Simulation summary

formula  space group  case  theory  surface energy per unit area [J m-2]
Tl2Se3(010) surface  C2/c  9.4 Å film  r2SCAN  0.21